Calculated properties

La3Pd4Zn4 [Immm] by r2SCAN → calculated band gap 0.0 eV
InS6Sc3 [R3] by r²SCAN+rVV10 → shear modulus 35 GPa, Young's modulus 92 GPa
SiW [P4/nmm] by r2SCAN → ratio of the second-greatest to the greatest of the three principal plasma energies 1, share of sunlight that a flat surface absorbs 47 %, transmittance of daylight through a film 10 nm thick 16 %, plasmonic quality −ε1/ε2 at 250 nm 0.00, reflectance at 250 nm 49 %, contrast of the reflectance between polarisations at 250 nm 9 points
Zn2BeO3 [Cmc21] by r²SCANh → calculated least direct gap 3.64 eV, density 5.32 g/cm³, energy above competing phases 22 meV/atom
AlIn2N3 [Cmc2_1] by HSE06, on the structure from r²SCANh → electronic permittivity in HSE06 5.61
N4Ta3Zr [Pm-3m] by r2SCAN → contrast of the reflectance between polarisations at 633 nm 0 points, mean ε2 of the transitions between bands from 800 to 2500 nm 15.0, mean absorption of a small sphere in water from 700 to 1350 nm 0.48 μm² per μm³, mean absorption of a small sphere in water from 400 to 700 nm 13.4 μm² per μm³
Mg5STe4 [I-4] by r²SCAN+rVV10 → density 3.57 g/cm³, energy above competing phases 28 meV/atom, cohesive energy 3.35 eV/atom
Cd4MnTe5 [I-4] by Boltzmann equation in r²SCAN (remark: without scattering by spins) → ratio of the best direction's lattice thermal conductivity to the worst's at 300 K by the Boltzmann equation in r2SCAN 1.06, lattice thermal conductivity in its worst direction at 300 K by the Boltzmann equation in r2SCAN 4.74 W/(m K), mean lattice thermal conductivity at 300 K by the Boltzmann equation in r2SCAN 4.93 W/(m K), mean lattice thermal conductivity in r2SCAN at 300 K in grains of 50 nm 1.4 W/(m K)
Ca2NdO6Ta [P2_1] by r2SCAN → volume 13 Å³/atom
DySbTe3 [R3m] by r²SCAN+rVV10 → static dielectric constant 40
S2TeY4 [R-3m], (0001) surface plane by r²SCAN+rVV10 → work function 3.9 eV
CdMg3O4 [Cm] by HSE06 → volume 13 Å³/atom
Bi2PbSe4 [R-3m] by r²SCAN+rVV10 → formation energy -0.5 eV/atom
Ba3MgRe2O9 [P-3m1], (01-12) surface by r2SCAN → surface energy 1.0 J/m2
CdCN2 [R-3m] by HSEsol → magnetic moment 0.0 μB/atom
NdO3V [P2_1/m] by r²SCAN+U → density 6.79 g/cm³, energy above competing phases -106 meV/atom [observed: NdO3V (perovskite, Pnma): density 6.868 g/cm³ (from unit-cell volume)]
BaO6Ta2 [Pbam] by r2SCAN → lattice thermal conductivity in its best direction at 300 K by the Boltzmann equation in r2SCAN 9.11 W/(m K)
Mg2InPN4 [Pmn21] by HSE06 → calculated least direct gap 3.26 eV
BiHfNi [F-43m] by r2SCAN → volume 20 Å³/atom
La3ScO6 [R-3] by HSE06 → calculated least direct gap 5.64 eV, calculated band gap with spin-orbit coupling 5.62 eV
AsCNb2 MAX phase by phonons alone in r²SCAN, at 300 K → mean free path of electrons at 300 K in r2SCAN, with any correction for spin-orbit coupling 7.3 nm, phonon-limited resistivity at 300 K 18.16 μΩ cm [observed: resistivity 130 μΩ cm (211 MAX phase, 300 K)]
AgSn4Se8 [R-3m] by r²SCAN+rVV10 → density 5.98 g/cm³, energy above competing phases 2 meV/atom, cohesive energy 3.39 eV/atom, states at Fermi level 0.15 per eV per atom
Hf2ZrC2 [R-3m] by the Boltzmann equation for a metal (r²SCAN, scaled by Ziman's formula, with PBEsol's spin-orbit correction) → phonon-limited resistivity at 77 K by Ziman's formula 3.72 μΩ cm
IrScSi2 [Pnma] by r2SCAN → magnetic moment 0.0 μB/atom
AuOSc3 [Imma] by r2SCAN → density 6.95 g/cm³, energy above competing phases -73 meV/atom, cohesive energy 5.46 eV/atom, states at Fermi level 0.24 per eV per atom
Pd5Sr4Zn3 [P-6m2], (10-13) surface plane by r2SCAN → surface energy 0.8 J/m2
CaO4Se [Pbcn], (001) surface plane by r2SCAN → ionization potential 7.7 eV
LaAg2Si2 [I4/mmm] by r2SCAN → magnetic moment 0.0 μB/atom
Li2MgO2 [P-3m1] by a model fitted to full electron-phonon transport (PBEsol, on bands fitted to HSE06's) → best power factor with electrons, as a mean over directions, by a model fitted to full matrix elements 4.9 μW/(cm K²)
I3Ir2La4 [P-3m1] by r²SCAN+rVV10 → formation energy -1.3 eV/atom
BaBr4Ca [P2/c] by PBEsol, with HSE06's band energies → momentum relaxation time of holes 2 fs, hole mobility from full matrix elements, along the best axis 2 cm²/(V s), size of the Seebeck coefficient with 10¹⁸ holes per cm³, by that model 610 μV/K, holes' density-of-states mass on HSE06's bands 3.54 mₑ, weighted electron mobility, the mobility times the density-of-states mass to the power 3/2 8 cm²/(V s), weighted hole mobility, the mobility times the density-of-states mass to the power 3/2 8 cm²/(V s)
Na2SiO3 [Cmc21] by HSEsol → calculated band gap 5.7 eV